Simulation summary

According to r²SCAN+rVV10, a Pca2_1 HfO₂ (101) slab in vacuum (8 cation layers) (polar axis [001], 1 added O (peroxo) per side per 36 Å² cell) (remark: not checked against measurements; it may have no barrier to the lower form; only metastable) has a vacuum level offset ΔE_vac (positive polar face minus negative polar face) of -2.15 eV and an IE shift vs. bare film (from bulk E_v, avg. of both faces) of 1.19 eV.